Calculations on Nb2Ru4Mo3 (P-3m1) with r²SCAN yield a density of states within about 0.2 eV of the Fermi level of 0.941 states/eV per atom. With WC, we obtain for Al4CuPtZr2 (Amm2, No. 38) a density of states within about 0.2 eV of the Fermi level of 0.561 states/eV per atom.